Simulation summary

A neutral La vacancy (9-fold site) in W<sub>2</sub>La<sub>3</sub>N<sub>6</sub> (I4/mmm, No. 139) (33-atom supercell, elemental reference states) was studied in r2SCAN+SOC (remark: doubtful: it includes the strain energy of another functional's geometry), where its defect formation energy equals 3.67 eV.

Within DFT (r2SCAN), a neutral Zr vacancy in RuZr<sub>4</sub> (I4/m, No. 87) (25-site supercell, μ_Ru at the Ru-rich limit) is found to have a defect formation energy of 2.18 eV.

Within PET-OMat-S (machine-learned potential), a neutral Ti vacancy (site 2 of 3) in Al<sub>2</sub>NbTi<sub>3</sub>C<sub>2</sub> (P3m1, No. 156) (32-atom supercell, elemental reference states) is found to have a defect formation energy of 5.10 eV.

A neutral vanadium-on-Nb antisite in Mo<sub>2</sub>VNb (Fm-3m, No. 225) (32-atom supercell, elemental reference states) was studied in MACE-MPA-0 (machine-learned potential), where its defect formation energy equals 0.07 eV.